DFT results

PBE+U predicts that rhombohedral CdV$_3$O$_7$ (R$\bar{3}$) has an a of 7.873 Å and a c of 16.24 Å.